Simulation summary

B2O7Si2 in P-31m, no. 162 was studied in r2SCAN, where its bulk modulus equals 244 GPa.

Fe2ScOsO8 in Cmmm was studied in r2SCAN+U, where its bulk modulus equals 188 GPa.

Within r2SCAN, Ba2ZnF6 in Cmce is found to have a bulk modulus of 70 GPa.

Within r2SCAN, Cu3AsS3 in R3c is found to have a bulk modulus of 48 GPa.

Within PBE, Al2BLaRu2 in P4/mmm, no. 123 is found to have a bulk modulus of 134 GPa.

Within r2SCAN, TiTaGeC in P63mc (no spin) is found to have a bulk modulus of 192 GPa.

MoNiSi in Pnma was studied in r2SCAN, where its bulk modulus equals 248 GPa.

AsInIr4Sc in P4/mmm, no. 123 was studied in r2SCAN, where its bulk modulus equals 208 GPa.